{"compound": "LaCoC2", "space_group": "Amm2", "method": "PBEsol", "mean atomic volume [Å3/atom]": 13.2}
{"compound": "SrScSn", "system": "thin film exposing the (100) face, thickness t ≈ 7 Å (ordered-cell indices), Mn substitution at the outermost Sc sites", "method": "PBEsol", "N(E) within ~0.2 eV of EF [states/eV per atom]": 0.944, "spin polarisation in the vicinity of the Fermi level [%]": -36.18, "maximum local spin moment [Bohr magnetons]": 3.784}
{"compound": "K2PdS2", "space_group": "Immm", "system": "(100) surface, 9.0 Å film", "method": "optB88-vdW", "work function Φ [eV]": 2.96}
{"compound": "Sc2PdGa3", "space_group": "P63/mmc", "system": "(10-10) surface, 4.6 Å film", "method": "PBEsol", "work function Φ [eV]": 3.58}
{"compound": "CuAlSeTe", "space_group": "Cc", "method": "r2SCAN", "enthalpy of formation [eV per atom]": -0.57}
{"compound": "CaMnOS", "space_group": "Cmc21", "method": "LDA", "remark": "not the ground state; doubtful: it includes the strain energy of another functional's geometry", "enthalpy of formation [eV per atom]": -1.90}
{"compound": "Sc3Ni4Ge2Si2", "space_group": "Immm", "system": "neutral germanium on the silicon site, 33-atom supercell, referenced to the pure elements", "method": "r2SCAN", "defect formation enthalpy ΔHf [eV]": 0.48}
{"compound": "1T-platinum diselenide", "space_group": "P-3m1", "method": "r2SCAN+D3(BJ)", "N(E) within ~0.4 eV of EF [states/eV per atom]": 0.216}
{"compound": "copper (Cu)", "system": "substitutional chromium atom, site fraction 1/27", "method": "LDA", "N(E) within ~0.4 eV of EF [states/eV per atom]": 0.544, "net magnetic moment of the simulation cell (spin only) [Bohr magnetons]": 0.000, "maximum local spin moment [Bohr magnetons]": 0.000}
{"compound": "CsPdCl3", "space_group": "Ibam", "system": "copper-for-palladium substitution, site fraction 1/8", "method": "PBEsol", "computed maximum gap around the Fermi energy [eV]": 0.860, "computed energy of the lowest unoccupied state relative to the highest occupied state [eV]": 0.663}
{"compound": "HgIn4P4S", "space_group": "R3m", "system": "(11-20) surface, 8.3 Å film", "method": "HLE17", "EA [eV]": 4.94}
{"compound": "Al2PAs", "space_group": "C222", "method": "SCAN", "computed maximum gap around the Fermi energy [eV]": 1.734, "computed energy of the lowest unoccupied state relative to the highest occupied state [eV]": 1.734}
{"compound": "Mg2NiAg", "space_group": "Fm-3m", "method": "HSE06", "remark": "doubtful: it includes the strain energy of another functional's geometry", "enthalpy of formation [eV per atom]": -0.14}
{"compound": "SrRuPF(100)", "space_group": "P4/nmm", "system": "t_film = 4.0 Å", "method": "r2SCAN", "EA [eV]": 3.85}
{"compound": "Cd8S6TeSe", "space_group": "Pm", "method": "LDA", "enthalpy of formation [eV per atom]": -0.60}
{"compound": "HfTi3Mn2(110)", "space_group": "P4/mmm", "system": "t_film = 8.5 Å", "method": "r2SCAN", "N(E) within ~0.2 eV of EF [states/eV per atom]": 0.990}